DFT (PBEsol) predicts that B2 AlRh (space group Pm-3m) has a DOS near E_F (about ±0.4 eV) of 0.283 states/eV per atom.